DFT results

1. anatase TiO₂, Y_{Ti}-Nb_{Ti} pair: r²SCAN pairing energy (Nb_{Ti}¹⁺ + Y_{Ti}⁰ → (Nb_{Ti}-Y_{Ti})¹⁺, positive means attraction) 0.03 eV, pairing energy (Nb_{Ti}¹⁺ + Y_{Ti}¹⁻ → (Nb_{Ti}-Y_{Ti})⁰, positive means attraction) 0.08 eV